HgMg3S4 (P3m1) by SevenNet-0 (machine-learned potential) => lowest zone-centre optic mode frequency (negative when imaginary) 38.21 cm-1
sulphotsumoite (Bi3Te2S), -0.8% (0001) biaxial strain by PBE+D3(BJ) => lowest zone-centre optic mode frequency (negative when imaginary) 18.81 cm-1
CdZnSe2 (R3m), +4.5% (0001) biaxial strain by PW91 => lowest zone-centre optic mode frequency (negative when imaginary) 40.87 cm-1
SnPbSe2 (R-3m) by PET-MAD-S 1.6 (machine-learned potential) => lowest zone-centre optic mode frequency (negative when imaginary) 20.93 cm-1
WTeO6 (P4mm) by PBE => lowest zone-centre optic mode frequency (negative when imaginary) -108.6 cm-1
CoNi2TeO6 (R3) by MACE-MPA-0 (machine-learned potential) => lowest zone-centre optic mode frequency (negative when imaginary) 119.9 cm-1
tetragonal BaTiO3 by MACE-MPA-0+D3(BJ) (machine-learned potential) => lowest zone-centre optic mode frequency (negative when imaginary) -141.2 cm-1
InGaAl3P5 (Imm2) by PET-MAD-S 1.6 (machine-learned potential) => lowest zone-centre optic mode frequency (negative when imaginary) 68.75 cm-1
GaBP2 (P-4m2) by PET-OMat-S (machine-learned potential) => lowest zone-centre optic mode frequency (negative when imaginary) 172.6 cm-1
wurtzite MgS by PBEsol => lowest zone-centre optic mode frequency (negative when imaginary) 84.67 cm-1, average electronic part of the relative permittivity 4.114; vs experimental value: MgS (rock salt, Fm-3m): electronic permittivity 5.1
Ca2ScNbO6 (P4/mmm) by SevenNet-l3i5 (machine-learned potential) => lowest zone-centre optic mode frequency (negative when imaginary) -198.8 cm-1
CoNiTe2 (P-3m1), under 20 GPa pressure by PBE => lowest zone-centre optic mode frequency (negative when imaginary) 135.7 cm-1
In2GaAlS6 (R3) by SevenNet-l3i5 (machine-learned potential) => lowest zone-centre optic mode frequency (negative when imaginary) 63.95 cm-1
GaAl3N4 (P3m1), -1.5% (0001) biaxial strain by PBEsol => lowest zone-centre optic mode frequency (negative when imaginary) 127.0 cm-1, average electronic part of the relative permittivity 4.797
PtNiGeSi (Pmn2_1) by SevenNet-l3i5 (machine-learned potential) => lowest zone-centre optic mode frequency (negative when imaginary) 61.13 cm-1
MgSiO3 (C2/m) by PBEsol => lowest zone-centre optic mode frequency (negative when imaginary) 164.4 cm-1
W2Mo2S5Se3 (P3m1), +2.4% (0001) biaxial strain by PET-MAD-S 1.6+D3(BJ) (machine-learned potential) => lowest zone-centre optic mode frequency (negative when imaginary) 13.10 cm-1
BSb, two-dimensional crystal, in-plane ε_xx = ε_yy = +2% by r2SCAN => lowest zone-centre optic mode frequency (negative when imaginary) 118.2 cm-1
TiPb2O6 (C222) by r2SCAN => lowest zone-centre optic mode frequency (negative when imaginary) -73.32 cm-1
VN (P6_3/mmc), -1% (0001) biaxial strain by PET-OMat-S (machine-learned potential) => lowest zone-centre optic mode frequency (negative when imaginary) 269.8 cm-1
Ba2IrO4 (I4/mmm) by MACE-MPA-0 (machine-learned potential) => lowest zone-centre optic mode frequency (negative when imaginary) 80.09 cm-1
Al4NPAs2 (R3m) by PET-OMAD-S (machine-learned potential) => lowest zone-centre optic mode frequency (negative when imaginary) 55.60 cm-1
Co2NI (P-4m2) by PBE => lowest zone-centre optic mode frequency (negative when imaginary) 53.43 cm-1
HfZrS2Se2 (P-3m1), -2% (0001) biaxial strain by PBE+D3(BJ) => lowest zone-centre optic mode frequency (negative when imaginary) 27.35 cm-1